Within rMS-RPBEl, the (001) face of HfAu (space group P4/nmm) (6.3-Å-thick slab) is found to have a D(E) averaged from about 0.2 eV below to about 0.2 eV above E_F of 1.942 states/eV per atom. A S substitutional on Br (next to 3 Na and 3 Sn) in a sheet of sodium tin tribromide (NaSnBr3) (on 1 of 12 sublattice sites) was studied in r2SCAN meta-GGA, where its cell length a equals 4.222 Å, its b-axis length equals 7.403 Å, its thickness excluding van der Waals radii equals 7.006 Å, its mean dopant–neighbour distance over the 6 closest atoms equals 2.964 Å and its change in the in-plane area per atom equals -1.686 %. Within HSE06 hybrid DFT, BaRhB (space group P4/nmm) is found to have a theoretical band gap of 0.00 eV. Within DFT (PBEsol), the (001) face of BaAs2P (space group C2/m) (4.5-Å-thick slab) is found to have an IP of 2.34 eV. Within r2SCAN meta-GGA, IrY2Si2 (space group C2/m) is found to have a minimum distance between any two atoms of 2.424 Å. Within r2SCAN meta-GGA, a neutral Ni vacancy in NiAgAl3 (space group R3m) (35-atom cell) is found to have a D(E) averaged from about 0.4 eV below to about 0.4 eV above E_F of 0.468 states/eV per atom. Within HSE06 hybrid DFT, the (11-20) face of Ni2IrSb6 (space group P-31m) (13.3-Å-thick slab) is found to have a theoretical band gap of 0.00 eV. InSc5Y2N8 (space group P4/mmm) was studied in r2SCAN meta-GGA, where its cell length a equals 4.645 Å and its unit cell dimension c equals 9.217 Å. Within r2SCAN meta-GGA, a neutral Ba vacancy defect in Sn2Al2Ba (space group P4/nmm) (30-atom simulation cell) is found to have a D(E) averaged from about 0.4 eV below to about 0.4 eV above E_F of 0.311 states/eV per atom. The (100) face of SnZnTl2Se4 (space group I-42m) (12.0-Å-thick slab) was studied in BEEF-vdW, where its electron affinity equals 5.06 eV. VLaBaO4 (space group Cmcm) was studied in HSEsol, where its net spin moment equals 0.29 μB/atom. Within r2SCAN meta-GGA, RhMnBaP2 (space group I-4m2) is found to have a heat of formation of -0.94 eV/atom.